First-principles data

* gaseous GaMe3(AsH3)⁺, doublet, cation of: (arsine)trimethylgallium: ωB97X-D3(BJ) Hirshfeld charge on the Ga atom 0.48 e, least positive Hirshfeld charge on one methyl ligand -0.06 e, most positive Hirshfeld charge on one methyl ligand 0.22 e, Hirshfeld charge on the arsine ligand 0.41 e, Hirshfeld spin population on the Ga atom 0.13, lowest Hirshfeld spin population on one methyl ligand 0.05
* gaseous Ga(CF3)3, name: tris(trifluoromethyl)gallium: ωB97X-D3(BJ) Hirshfeld charge on the Ga atom 0.52 e, Hirshfeld charge on each trifluoromethyl ligand -0.17 e
* gaseous Ga(O2CH), name: (formato)gallium: ωB97X-D3(BJ) Hirshfeld charge on the Ga atom 0.35 e, Hirshfeld charge on the formato ligand -0.35 e
* gaseous GaMe2(GeH3)⁺, doublet, cation of: (germyl)dimethylgallium: ωB97X-D3(BJ) Hirshfeld charge on the Ga atom 0.63 e, Hirshfeld charge on each methyl ligand 0.01 e, Hirshfeld charge on the germyl ligand 0.35 e, Hirshfeld spin population on the Ga atom 0.24, Hirshfeld spin population on each methyl ligand 0.08, Hirshfeld spin population on the germyl ligand 0.61
* gaseous GaCl2(dmp)⁺, doublet, cation of: dichloro(3-dimethylaminopropyl)gallium: ωB97X-D3(BJ) Hirshfeld charge on the Ga atom 0.50 e, Hirshfeld charge on each Cl atom -0.13 e, Hirshfeld charge on the 3-dimethylaminopropyl ligand 0.76 e, Hirshfeld spin population on the Ga atom 0.12, Hirshfeld spin population on each Cl atom 0.06, Hirshfeld spin population on the 3-dimethylaminopropyl ligand 0.77
* gaseous GaMe2(OCH2CF3)⁻, doublet, anion of: dimethyl(2,2,2-trifluoroethoxo)gallium: ωB97X-D3(BJ) Hirshfeld charge on the Ga atom 0.13 e, least positive Hirshfeld charge on one methyl ligand -0.31 e, most positive Hirshfeld charge on one methyl ligand -0.30 e, Hirshfeld charge on the 2,2,2-trifluoroethoxo ligand -0.51 e, Hirshfeld spin population on the Ga atom 0.71, lowest Hirshfeld spin population on one methyl ligand 0.10
* gaseous GaMeF2, name: difluoro(methyl)gallium: ωB97X-D3(BJ) Hirshfeld charge on the Ga atom 0.69 e, Hirshfeld charge on the methyl ligand -0.06 e, Hirshfeld charge on each F atom -0.31 e
* gaseous Ga(SiMe3)Cl2⁻, doublet, anion of: dichloro(trimethylsilyl)gallium: ωB97X-D3(BJ) Hirshfeld charge on the Ga atom 0.02 e, Hirshfeld charge on the trimethylsilyl ligand -0.23 e, Hirshfeld charge on each Cl atom -0.40 e, Hirshfeld spin population on the Ga atom 0.67, Hirshfeld spin population on the trimethylsilyl ligand 0.19, Hirshfeld spin population on each Cl atom 0.07
* gaseous GaCl3(NMe3)⁻, doublet, anion of: trichloro(trimethylamine)gallium: ωB97X-D3(BJ) Hirshfeld charge on the Ga atom 0.22 e, Hirshfeld charge on each Cl atom -0.40 e, Hirshfeld charge on the trimethylamine ligand -0.01 e, Hirshfeld spin population on the Ga atom 0.53, Hirshfeld spin population on each Cl atom 0.15, Hirshfeld spin population on the trimethylamine ligand 0.02
* gaseous GaCl(NH2)2⁻, doublet, anion of: diamidochlorogallium: ωB97X-D3(BJ) Hirshfeld charge on the Ga atom 0.12 e, Hirshfeld charge on the Cl atom -0.45 e, Hirshfeld charge on each amido ligand -0.33 e, Hirshfeld spin population on the Ga atom 0.71, Hirshfeld spin population on the Cl atom 0.08, Hirshfeld spin population on each amido ligand 0.12
* gaseous GaHF2⁺, doublet, rearranged, cation of: difluorohydridogallium: ωB97X-D3(BJ) Hirshfeld charge on the Ga atom 0.94 e, Hirshfeld charge on the H atom 0.32 e, least positive Hirshfeld charge on one F atom -0.21 e, most positive Hirshfeld charge on one F atom -0.04 e, Hirshfeld spin population on the Ga atom 0.82, Hirshfeld spin population on the H atom 0.01
* gaseous Ga(MeCp)Me⁻, singlet, rearranged, anion of: methyl(methylcyclopentadienyl)gallium: ωB97X-D3(BJ) Hirshfeld charge on the Ga atom 0.03 e
* gaseous GaFI, name: fluoroiodogallium: ωB97X-D3(BJ) Hirshfeld charge on the Ga atom 0.42 e, Hirshfeld charge on the F atom -0.31 e, Hirshfeld charge on the I atom -0.11 e, Hirshfeld spin population on the Ga atom 0.65, Hirshfeld spin population on the F atom 0.08, Hirshfeld spin population on the I atom 0.26
* gaseous Ga(O)H⁻, doublet, anion of: hydridooxogallium: ωB97X-D3(BJ) Hirshfeld charge on the Ga atom -0.10 e, Hirshfeld charge on the O atom -0.69 e, Hirshfeld charge on the H atom -0.21 e, Hirshfeld spin population on the Ga atom 0.64, Hirshfeld spin population on the O atom 0.21, Hirshfeld spin population on the H atom 0.15
* gaseous GaMe2(AsH3)⁺, singlet, cation of: (arsine)dimethylgallium: ωB97X-D3(BJ) Hirshfeld charge on the Ga atom 0.61 e, Hirshfeld charge on each methyl ligand -0.03 e, Hirshfeld charge on the arsine ligand 0.44 e
* gaseous GaMe2(CH2Ph)⁺, doublet, cation of: (benzyl)dimethylgallium: ωB97X-D3(BJ) Hirshfeld charge on the Ga atom 0.61 e, Hirshfeld charge on each methyl ligand -0.04 e, Hirshfeld charge on the benzyl ligand 0.48 e, Hirshfeld spin population on the Ga atom 0.10, Hirshfeld spin population on each methyl ligand 0.02, Hirshfeld spin population on the benzyl ligand 0.85
* gaseous Ga(CF3), name: (trifluoromethyl)gallium: ωB97X-D3(BJ) Hirshfeld charge on the Ga atom 0.34 e, Hirshfeld charge on the trifluoromethyl ligand -0.34 e
* gaseous GaH2Et⁻, doublet, anion of: ethyldihydridogallium: ωB97X-D3(BJ) Hirshfeld charge on the Ga atom -0.17 e, Hirshfeld charge on each lone H on the central Ga -0.22 e, Hirshfeld charge on the ethyl ligand -0.39 e, Hirshfeld spin population on the Ga atom 0.79, Hirshfeld spin population on each lone H on the central Ga 0.05, Hirshfeld spin population on the ethyl ligand 0.12
* gaseous GaO(OH)⁺, doublet, cation of: hydroxooxogallium: ωB97X-D3(BJ) Hirshfeld charge on the Ga atom 1.11 e, Hirshfeld charge on the lone O on the central Ga -0.08 e, Hirshfeld charge on the hydroxo ligand -0.03 e, Hirshfeld spin population on the Ga atom 0.05, Hirshfeld spin population on the lone O on the central Ga 0.95, Hirshfeld spin population on the hydroxo ligand 0.00
* gaseous GaCl2(OtBu)⁻, doublet, anion of: (tert-butoxo)dichlorogallium: ωB97X-D3(BJ) Hirshfeld charge on the Ga atom 0.21 e, Hirshfeld charge on each Cl atom -0.38 e, Hirshfeld charge on the tert-butoxo ligand -0.46 e, Hirshfeld spin population on the Ga atom 0.72, Hirshfeld spin population on each Cl atom 0.11, Hirshfeld spin population on the tert-butoxo ligand 0.07
* gaseous GaFI⁺, singlet, cation of: fluoroiodogallium: ωB97X-D3(BJ) Hirshfeld charge on the Ga atom 0.90 e, Hirshfeld charge on the F atom -0.18 e, Hirshfeld charge on the I atom 0.29 e
* gaseous Ga(CF3)2⁻, singlet, anion of: bis(trifluoromethyl)gallium: ωB97X-D3(BJ) Hirshfeld charge on the Ga atom -0.08 e, Hirshfeld charge on each trifluoromethyl ligand -0.46 e
* gaseous GaMe2Ph, name: dimethyl(phenyl)gallium: ωB97X-D3(BJ) Hirshfeld charge on the Ga atom 0.51 e, Hirshfeld charge on each methyl ligand -0.17 e, Hirshfeld charge on the phenyl ligand -0.18 e
* gaseous GaMe(NEt2)⁻, singlet, anion of: (diethylamido)(methyl)gallium: ωB97X-D3(BJ) Hirshfeld charge on the Ga atom -0.15 e, Hirshfeld charge on the methyl ligand -0.38 e, Hirshfeld charge on the diethylamido ligand -0.47 e